Within SevenNet-l3i5 (machine-learned potential), WTiZrSnS8 [P-1] (remark: without LO-TO splitting) is found to have a top optical phonon of 319 cm-1.
trigonal Ag2BaS2 [P-3m1] was studied in DFT-HSE06, where its computed band gap equals 1.97 eV.
tetragonal GaCu2BTe4 [I-4] was studied in PET-MAD-S 1.6 (machine-learned potential), where its volume equals 24.5 Å³/atom.
Within rMS-RPBEl, Co2FeAl [Fm-3m] (-2% biaxial strain in the (001) plane) is found to have a computed band gap of 0.00 eV.
Within r2SCAN+D3(BJ)-ATM, Sn2HfS3Se3 [P3m1] is found to have a lowest optical phonon at the zone centre (negative if imaginary) of 17.13 cm⁻¹, a mean electronic relative permittivity of 7.828 and a long-wavelength refractive index (mean over directions) of 2.798.
Within evGW@r2SCAN, rhombohedral Ga4CdP4Se [R3m] (ε_[0001] = +1%, uniaxial) is found to have a computed smallest direct gap of 2.347 eV.
Within DFT-r2SCAN, tetragonal MnNaSb [P4/nmm] (ε_[100] = -0.5%, uniaxial) is found to have a volume of 26.3 Å³/atom.
Within DFT-PBEsol, monoclinic CuBeF4 [P2_1/c] is found to have a transverse speed of sound in a polycrystal of 3.150 km/s and an elastic Debye temperature of 494.5 K.
cubic AlMn4Nb [F-43m] was studied in DFT-r2SCAN, where its net moment equals 2.03 μB/atom.
RuMo2Al [Ama2] was studied in DFT-r2SCAN, where its volume equals 14.7 Å³/atom.
Within SevenNet-0 (machine-learned potential), rhombohedral Cd5PbSe6 [R3] is found to have a lowest optical phonon at the zone centre (negative if imaginary) of 28.96 cm⁻¹.
trigonal WSi2C3 [P3m1] was studied in DFT (LDA), where its volume equals 10.9 Å³/atom.
Within DFT-r2SCAN, Ta2V2WCr [P4mm] (remark: without LO-TO splitting) is found to have a top optical phonon of 300 cm-1.
Within PBE0, Pb3CdSTe3 [R3m] is found to have a computed smallest direct gap of 1.697 eV.
Within DFT-HSE06, orthorhombic InY2Mg [Immm] is found to have a density of states within about 0.4 eV of the Fermi level of 0.526 states/eV per atom and a highest zone-centre vibration of the computed cell of 230.5 cm⁻¹.
tetragonal Hf2Si2TeSe [P4mm] was studied in DFT-PBEsol, where its bulk modulus equals 82 GPa.